## PbSi2N4 in Cc
SCAN results
calculated direct band gap: 1.418 eV

## ordered Ge1.5Sn1.5N4 in R-3m, -2% (11-20) biaxial strain
PBEsol results
lattice parameter a: 6.048 Å
c-axis length: 14.66 Å
ρ: 7.246 g/cm^3
mean nearest-neighbor separation: 1.953 Å
shortest N–X distance (X in the first shell): 1.849 Å
maximum first-shell bond length around nitrogen: 2.147 Å

## Ge2SiN4 in Pm, +2% uniaxial strain along [010]
PBE+D3(BJ) results
remark: doubtful
hole eff. mass (directional harmonic avg.): 1.172 m_0

## VSbO3 in P4mm
rev-vdW-DF2 results
remark: not the ground state
magnetic moment: 0.00 μ_B/atom